First-principles data

r²SCAN predicts that Sc2RhPd5 (Pbam) has an average Bader charge of Sc of 1.65 e, an average Bader charge of Rh of -0.57 e and an average Bader charge of Pd of -0.54 e.
r2SCAN+rVV10 gives FrAmCl6 (R-3m) an average Bader charge of Fr of 0.91 e, an average Bader charge of Am of 2.14 e and an average Bader charge of Cl of -0.51 e.
r2SCAN+rVV10 gives K2Sc2USe6 (C2/m) an average Bader charge of K of 0.81 e, an average Bader charge of Sc of 1.81 e, an average Bader charge of U of 1.99 e and an average Bader charge of Se of -1.21 e.
r²SCAN predicts that Sr2Rh3As2 (C2/m) has an average Bader charge of Sr of 1.35 e, an average Bader charge of Rh of -0.55 e and an average Bader charge of As of -0.53 e.